Computed values

crystal & symmetry & theory & result \\
\hline
CaGeSeO6 & P312 & r2SCAN & electron density of states mass 0.60 m_e; effective density of conduction states at 300 K 1.2e+19 per cm³; distance to the next conduction band 3.09 eV; hole mass 8.8 m_e; hole density of states mass 24 m_e; effective density of valence states at 300 K 3e+21 per cm³ \\
Rb₂KRuOF₅ & I4mm & r2SCAN & electron density of states mass 26 m_e; effective density of conduction states at 300 K 3.3e+21 per cm³; distance to the next conduction band of its spin 0.00 eV; hole mass 19 m_e; hole density of states mass 12 m_e; effective density of valence states at 300 K 1.1e+21 per cm³ \\
Na₂Li₂B₂O₅ & Cmcm & r2SCAN & electron density of states mass 0.59 m_e; effective density of conduction states at 300 K 1.1e+19 per cm³; distance to the next conduction band 0.42 eV; hole mass 4.9 m_e; hole density of states mass 7.5 m_e; effective density of valence states at 300 K 5.2e+20 per cm³ \\
Mn3Sn2V(PO4)6 & R3 & r2SCAN+U & electron density of states mass 16 m_e; effective density of conduction states at 300 K 1.7e+21 per cm³; distance to the next conduction band of its spin 0.00 eV; distance to the conduction bottom of the other spin 0.85 eV; hole mass 12 m_e; hole density of states mass 4.2 m_e \\
CuFe₂V₃O₁₂ & P1̄ & r2SCAN+U & electron density of states mass 12 m_e; effective density of conduction states at 300 K 1e+21 per cm³; distance to the next conduction band of its spin 0.00 eV; hole density of states mass 18 m_e; effective density of valence states at 300 K 1.9e+21 per cm³; distance to the next valence band of its spin 0.00 eV \\
Cs₂RbPaS₄ & P2/m & r2SCAN+rVV10 & electron density of states mass 13 m_e; effective density of conduction states at 300 K 1.1e+21 per cm³; distance to the next conduction band 0.00 eV; hole mass 1.3 m_e; hole density of states mass 1.5 m_e; effective density of valence states at 300 K 4.4e+19 per cm³ \\
Cs₃TbBi₂Te₆ & C2/m & r2SCAN+rVV10 & electron density of states mass 0.73 m_e; effective density of conduction states at 300 K 1.6e+19 per cm³; distance to the next conduction band 0.41 eV; hole mass 1.1 m_e; hole density of states mass 3.7 m_e; effective density of valence states at 300 K 1.8e+20 per cm³ \\
CeCoCr2O8 & Cm & r2SCAN+U & electron density of states mass 4.4 m_e; effective density of conduction states at 300 K 2.4e+20 per cm³; distance to the next conduction band of its spin 0.10 eV; distance to the conduction bottom of the other spin 0.11 eV; hole density of states mass 32 m_e; effective density of valence states at 300 K 4.5e+21 per cm³ \\
ZnC₂H₆ & P2₁/c & r2SCAN+rVV10 & electron density of states mass 2.4 m_e; effective density of conduction states at 300 K 9.3e+19 per cm³; distance to the next conduction band 0.17 eV; hole mass 1.8 m_e; hole density of states mass 8.4 m_e; effective density of valence states at 300 K 6.1e+20 per cm³ \\
SrFe2O4 & P21/c & r2SCAN+U & electron density of states mass 22 m_e; effective density of conduction states at 300 K 2.6e+21 per cm³; distance to the next conduction band of its spin 0.00 eV; hole mass 12 m_e; hole density of states mass 8.2 m_e; effective density of valence states at 300 K 5.9e+20 per cm³ \\
C₁₄H₁₆N₁₄Zn & C2/m & r2SCAN+rVV10 & electron density of states mass 2.2 m_e; effective density of conduction states at 300 K 8.4e+19 per cm³; distance to the next conduction band 0.14 eV; hole mass 9.3 m_e; hole density of states mass 10 m_e; effective density of valence states at 300 K 8.2e+20 per cm³ \\
MnTi₃Sn₂(PO₄)₆ & R3 & r2SCAN+U & electron density of states mass 29 m_e; effective density of conduction states at 300 K 3.9e+21 per cm³; distance to the next conduction band of its spin 0.00 eV; distance to the conduction bottom of the other spin 0.01 eV; hole mass 29 m_e; hole density of states mass 17 m_e \\
monoclinic disilver carbonate & - & r2SCAN & electron density of states mass 0.90 m_e; effective density of conduction states at 300 K 2.1e+19 per cm³; distance to the next conduction band 1.63 eV; hole mass 1.2 m_e; hole density of states mass 2.8 m_e; effective density of valence states at 300 K 1.2e+20 per cm³ \\
C₁₆H₆Cu₂N₁₆ & P2₁/c & r2SCAN+rVV10 & electron density of states mass 25 m_e; effective density of conduction states at 300 K 3.1e+21 per cm³; distance to the next conduction band of its spin 0.00 eV; hole mass 30 m_e; hole density of states mass 11 m_e; effective density of valence states at 300 K 9.2e+20 per cm³ \\
NbVO₅ & P4/nmm & r2SCAN & electron density of states mass 2.0 m_e; effective density of conduction states at 300 K 7e+19 per cm³; distance to the next conduction band 1.27 eV; hole mass 2.1 m_e; hole density of states mass 3.7 m_e; effective density of valence states at 300 K 1.8e+20 per cm³ \\
SrUO₃ & Pnma & r2SCAN+U & electron density of states mass 1.5 m_e; effective density of conduction states at 300 K 4.7e+19 per cm³; distance to the next conduction band of its spin 0.02 eV; distance to the conduction bottom of the other spin 0.96 eV; hole mass 3.3 m_e; hole density of states mass 1.9 m_e \\
C₁₂H₁₀CrO₆ & P2₁ & r2SCAN+rVV10 & electron density of states mass 13 m_e; effective density of conduction states at 300 K 1.2e+21 per cm³; distance to the next conduction band 0.00 eV; hole mass 30 m_e; hole density of states mass 20 m_e; effective density of valence states at 300 K 2.3e+21 per cm³ \\
ZnSnP₂ (zinc tin diphosphide) & P4̄m2 & r2SCAN & electron density of states mass 0.31 m_e; effective density of conduction states at 300 K 4.3e+18 per cm³; distance to the next conduction band 0.64 eV; hole mass 0.40 m_e; hole density of states mass 0.93 m_e; effective density of valence states at 300 K 2.3e+19 per cm³ \\
AgIn₂SbO₆ & R3 & r2SCAN & electron density of states mass 0.20 m_e; effective density of conduction states at 300 K 2.3e+18 per cm³; distance to the next conduction band 4.70 eV; hole mass 5.4 m_e; hole density of states mass 19 m_e; effective density of valence states at 300 K 2e+21 per cm³ \\
C₁₂H₁₂O₂S & P1 & r2SCAN+rVV10 & electron density of states mass 5.9 m_e; effective density of conduction states at 300 K 3.6e+20 per cm³; distance to the next conduction band 0.28 eV; hole mass 8.8 m_e; hole density of states mass 10 m_e; effective density of valence states at 300 K 8.2e+20 per cm³ \\
Na3PuBr7 & Cm & r2SCAN+rVV10 & electron density of states mass 5.0 m_e; effective density of conduction states at 300 K 2.8e+20 per cm³; distance to the next conduction band of its spin 0.16 eV; distance to the conduction bottom of the other spin 1.23 eV; hole mass 2.8 m_e; hole density of states mass 4.6 m_e \\
Ca₂LaPaBi₄ & P2/m & r2SCAN+rVV10 & electron density of states mass 3.4 m_e; effective density of conduction states at 300 K 1.6e+20 per cm³; distance to the next conduction band 0.00 eV; hole mass 0.52 m_e; hole density of states mass 1.1 m_e; effective density of valence states at 300 K 2.8e+19 per cm³ \\
PbZrS₃ & Pnma & r2SCAN & electron density of states mass 2.0 m_e; effective density of conduction states at 300 K 7.2e+19 per cm³; distance to the next conduction band 0.00 eV; hole mass 1.2 m_e; hole density of states mass 1.9 m_e; effective density of valence states at 300 K 6.3e+19 per cm³ \\
HgZnSe2 & Cm & r2SCAN+rVV10 & electron density of states mass 0.050 m_e; effective density of conduction states at 300 K 2.8e+17 per cm³; distance to the next conduction band 1.42 eV; hole mass 0.45 m_e; hole density of states mass 0.73 m_e; effective density of valence states at 300 K 1.6e+19 per cm³ \\